formula, symmetry, case, theory, result
orthorhombic tridymite (SiO2), #20, +1.2% biaxial strain in the (001) plane, DFT (PBE), longest Si bond length in the first coordination shell 1.626 Å; out-of-plane strain normal to (001) 0.145 %
SiGe, Pmna, -2% biaxial strain in the (001) plane, r2SCAN meta-GGA, longest Si bond length in the first coordination shell 2.382 Å; out-of-plane strain normal to (001) 1.426 %
Sn3Si4C5Ge2, #8, at 4.5 GPa, r2SCAN meta-GGA, longest Si bond length in the first coordination shell 1.971 Å; relative volume change -3.736 %
TiTaSi4, #38, -0.75% biaxial strain in the (001) plane, DFT (PBEsol), longest Si bond length in the first coordination shell 2.774 Å; out-of-plane strain normal to (001) 0.713 %
Lu2Ni3Si5, #72, +1% uniaxial strain along [010], DFT (PBE), longest Si bond length in the first coordination shell 2.564 Å; strain averaged over the two transverse directions -0.330 %
ZrTaSiGe, #25, at 16 GPa, DFT (PBE), longest Si bond length in the first coordination shell 3.012 Å; relative volume change -9.520 %
C49 TiSi2, Cmcm, -, DFT (PBE), longest Si bond length in the first coordination shell 2.826 Å
SnSi3O8, #25, -2% uniaxial strain along [001], DFT (PBE), longest Si bond length in the first coordination shell 1.972 Å; strain averaged over the two transverse directions 0.737 %
La5Si5I3, #12, -2% biaxial strain in the (001) plane, DFT (PBEsol), longest Si bond length in the first coordination shell 2.447 Å; out-of-plane strain normal to (001) 1.898 %
Pt4Ni2Ge2Si, Amm2, -3% biaxial strain in the (001) plane, DFT (PBEsol), longest Si bond length in the first coordination shell 2.628 Å; out-of-plane strain normal to (001) 3.709 %
SnSiO4, #5, at 3 GPa, DFT (PBE), longest Si bond length in the first coordination shell 1.642 Å; relative volume change -13.14 %
Si2GeO6, #21, +2% uniaxial strain along [100], DFT (PBEsol), longest Si bond length in the first coordination shell 1.622 Å; strain averaged over the two transverse directions -0.708 %
ZrTiSi2, P21/m, +0.8% biaxial strain in the (001) plane, DFT (PBE), longest Si bond length in the first coordination shell 2.874 Å; out-of-plane strain normal to (001) -0.662 %
TaV2NbSi4, #47, at 4 GPa, DFT (PBEsol), longest Si bond length in the first coordination shell 2.883 Å; relative volume change -2.155 %
GeSi2N4, #11, -3.6% biaxial strain in the (001) plane, DFT (PBEsol), longest Si bond length in the first coordination shell 1.737 Å; out-of-plane strain normal to (001) 2.779 %
GeSi5N8, #6, -1% biaxial strain in the (010) plane, r2SCAN meta-GGA, longest Si bond length in the first coordination shell 1.749 Å; out-of-plane strain normal to (010) 0.423 %
TaW3GeSi7, #8, +3% uniaxial strain along [010], r2SCAN meta-GGA, longest Si bond length in the first coordination shell 2.710 Å; strain averaged over the two transverse directions -0.721 %
ScInSi2O7, #5, +1% biaxial strain in the (010) plane, DFT (PBEsol), longest Si bond length in the first coordination shell 1.650 Å; out-of-plane strain normal to (010) -1.091 %
SiGe5N8, #6, -1% biaxial strain in the (010) plane, DFT (PBEsol), longest Si bond length in the first coordination shell 1.778 Å; out-of-plane strain normal to (010) 0.473 %
FeB-type TiSi, -, +0.8% uniaxial strain along [010], r2SCAN meta-GGA, longest Si bond length in the first coordination shell 2.747 Å; strain averaged over the two transverse directions -0.228 %
Pt6CoNiSi8, #8, +2% biaxial strain in the (001) plane, DFT (PBEsol), longest Si bond length in the first coordination shell 2.938 Å; out-of-plane strain normal to (001) -1.742 %
Pt8GeSi3, #10, +0.5% biaxial strain in the (001) plane, DFT (PBEsol), longest Si bond length in the first coordination shell 2.490 Å; out-of-plane strain normal to (001) -0.489 %
NiSi, #59, -, DFT (PBE), longest Si bond length in the first coordination shell 2.677 Å
SiSn, #44, -2% uniaxial strain along [100], DFT (PBEsol), longest Si bond length in the first coordination shell 2.600 Å; strain averaged over the two transverse directions 0.455 %
RuNiGeSi, #6, -3% biaxial strain in the (001) plane, DFT (PBE), longest Si bond length in the first coordination shell 2.643 Å; out-of-plane strain normal to (001) 2.849 %
SnSiGe2, Fmm2, +3% biaxial strain in the (001) plane, DFT (PBEsol), longest Si bond length in the first coordination shell 2.588 Å; out-of-plane strain normal to (001) -2.719 %
TiVGe2Si2, #22, -, DFT (PBEsol), longest Si bond length in the first coordination shell 2.765 Å
ZrTaTi2Si4, #47, at 4 GPa, DFT (PBEsol), longest Si bond length in the first coordination shell 2.919 Å; relative volume change -2.661 %
sinoite (Si2N2O), -, -1.2% biaxial strain in the (001) plane, DFT (PBEsol), longest Si bond length in the first coordination shell 1.727 Å; out-of-plane strain normal to (001) 0.235 %
GeSiO4, C2221, +2% uniaxial strain along [001], DFT (PBE), longest Si bond length in the first coordination shell 1.638 Å; strain averaged over the two transverse directions -0.138 %
protoenstatite (MgSiO3), -, +1.2% biaxial strain in the (001) plane, DFT-LDA, longest Si bond length in the first coordination shell 1.668 Å; out-of-plane strain normal to (001) -0.713 %
NbW2MoSi8, #65, -, r2SCAN meta-GGA, longest Si bond length in the first coordination shell 2.653 Å